{"compound": "ZnIn2ZrN4", "space_group": "I-4, tetragonal", "method": "r2SCAN", "computed VBM–CBM gap [eV]": 1.65}